PET-OMAD-S (machine-learned potential) predicts that LiAgS2 [Pnnm, no. 58] has a heat of formation of -0.4 eV/atom.
PET-OMAD-S (machine-learned potential) predicts that Cu3S2 [P4mm, no. 99] has a heat of formation of -0.2 eV/atom.
DFT (PBE) predicts that InGaO3 [R3c, no. 161] has a heat of formation of -1.6 eV/atom.
DFT-LDA predicts that MnSbO3 [P4mm, no. 99] (remark: doubtful: it includes the strain energy of another functional's geometry) has a heat of formation of -1.6 eV/atom.
DFT (PBE) gives CaFeSn [Imm2, no. 44] a heat of formation of -0.1 eV/atom.
PBE+D3(BJ)+SOC predicts that NaCuZnTe2 [P-4m2, no. 115] (remark: doubtful: it includes the strain energy of another functional's geometry) has a heat of formation of -0.2 eV/atom.
rev-vdW-DF2 gives Ge2BiGaTe5 [P3m1] (P3m1 order with 30% unlike pairs) a heat of formation of -0.1 eV/atom.
PET-OMat-S (machine-learned potential) predicts that NaTiAs [P4/nmm, no. 129] has a heat of formation of -0.6 eV/atom.
DFT (PBE) predicts that Co4Al3Fe [Im-3m, no. 229] has a heat of formation of -0.5 eV/atom.
DFT (PBE) predicts that Li6CdCl8 [Fm-3m, no. 225] has a heat of formation of -1.7 eV/atom.
PET-OMat-S (machine-learned potential) gives K3ScI6 [Fm-3m, no. 225] a heat of formation of -1.4 eV/atom.
DFT (PBEsol) predicts that BaPbHf2O6 [Pmm2, no. 25] has a heat of formation of -3.1 eV/atom.
r²SCAN+rVV10 gives ordered Cd0.4Hg0.6Se0.4Te0.6 [Cm, no. 8] (remark: doubtful: it includes the strain energy of another functional's geometry) a heat of formation of -0.3 eV/atom.
DFT-LDA gives NaBiO3 [R3c, no. 161] (relaxed from R3c) a heat of formation of -1.2 eV/atom.
PBE+U predicts that CaMnP2O7 [P-1, no. 2] has a heat of formation of -2.9 eV/atom.
SevenNet-l3i5 (machine-learned potential) predicts that GdGaO3 [C2/m, no. 12] has a heat of formation of -2.5 eV/atom.
DFT (PBEsol) predicts that TiCr3N2 [Imm2, no. 44] has a heat of formation of -0.7 eV/atom.
SevenNet-l3i5 (machine-learned potential) gives TaMoC2 [P-3m1, no. 164] a heat of formation of 0.0 eV/atom.
revPBE predicts that SnGeSi4 [P3m1, no. 156] (remark: doubtful: it includes the strain energy of another functional's geometry) has a heat of formation of 0.1 eV/atom.
MACE-MPA-0 (machine-learned potential) gives Ni3Cu3Sn2 [Amm2, no. 38] a heat of formation of -0.1 eV/atom.
PET-MAD-S 1.6 (machine-learned potential) gives ordered Sn0.75Si0.25 [P3m1, no. 156] a heat of formation of 0.1 eV/atom.
DFT (PBEsol) gives a 2D form of ordered GeS0.5Se1.5 a heat of formation of -0.2 eV/atom.
PBE+D3(BJ) predicts that ordered In0.75Ga0.25S [Cm, no. 8] has a heat of formation of -0.6 eV/atom.
DFT (PBE) gives TiAlB4 [Pmmm, no. 47] a heat of formation of -0.5 eV/atom.